DFT results

[r2SCAN + SOC] C6H5N3OS (P21, No. 4): valence-band spin-splitting energy = 0.00 meV, spin splitting of the conduction band = 0.00 meV
[r2SCAN + SOC] Ti3Ca2O8 (C2/m, No. 12): valence-band spin-splitting energy = 0.00 meV, spin-splitting parameter α of the valence band = 0.00 eV Å, spin splitting of the conduction band = 0.00 meV, spin-splitting parameter α of the conduction band = 0.00 eV Å
[r2SCAN + SOC] Ca2Cs3At2Br5 (I4/mmm, No. 139): valence-band spin-splitting energy = 0.00 meV, spin-splitting parameter α of the valence band = 0.00 eV Å, spin splitting of the conduction band = 0.00 meV, spin-splitting parameter α of the conduction band = 0.00 eV Å
[r2SCAN + SOC] KRb2SbS4 (I-42m, No. 121): valence-band spin-splitting energy = 0.00 meV, spin splitting of the conduction band = 0.00 meV
[r2SCAN + SOC] Cu2BaSiS4 (I222, No. 23): valence-band spin-splitting energy = 0.00 meV, spin-splitting parameter α of the valence band = 0.06 eV Å, spin splitting of the conduction band = 0.00 meV
[r2SCAN + SOC] Na3Tl3SnCl8 (R-3m): valence-band spin-splitting energy = 0.00 meV, spin-splitting parameter α of the valence band = 0.00 eV Å, spin splitting of the conduction band = 0.00 meV, spin-splitting parameter α of the conduction band = 0.00 eV Å
[r2SCAN + SOC] Bi2Rb8Se (Immm, No. 71): valence-band spin-splitting energy = 0.00 meV, spin-splitting parameter α of the valence band = 0.00 eV Å, spin splitting of the conduction band = 0.00 meV, spin-splitting parameter α of the conduction band = 0.00 eV Å
[r2SCAN + SOC] MoAgTlO5 (C2/c, No. 15): valence-band spin-splitting energy = 0.00 meV, spin-splitting parameter α of the valence band = 0.00 eV Å, spin splitting of the conduction band = 0.00 meV, spin-splitting parameter α of the conduction band = 0.00 eV Å
[r2SCAN + SOC] AlGaO3 (R32, No. 155): valence-band spin-splitting energy = 10 meV, spin splitting of the conduction band = 0.00 meV
[r2SCAN + SOC] AgLaSrS3 (P21/m, No. 11): valence-band spin-splitting energy = 0.00 meV, spin-splitting parameter α of the valence band = 0.00 eV Å, spin splitting of the conduction band = 0.00 meV, spin-splitting parameter α of the conduction band = 0.00 eV Å
[r2SCAN + SOC] RbLuGeS3 (P21/m): valence-band spin-splitting energy = 0.00 meV, spin-splitting parameter α of the valence band = 0.00 eV Å, spin splitting of the conduction band = 0.00 meV, spin-splitting parameter α of the conduction band = 0.00 eV Å
[r2SCAN + SOC] SrZn(OH)4·H2O (P-1, No. 2): valence-band spin-splitting energy = 0.00 meV, spin-splitting parameter α of the valence band = 0.00 eV Å, spin splitting of the conduction band = 0.00 meV, spin-splitting parameter α of the conduction band = 0.00 eV Å